First-principles data

PBE gives Al2GeSiO7 (space group Cm, No. 8) a density of 3.734 g/cm³, a mean distance to the nearest neighbour of 1.714 Å, a lattice constant a of 6.431 Å, a lattice constant b of 7.890 Å, a lattice constant c of 4.969 Å and a β of the conventional cell of 109.8 °.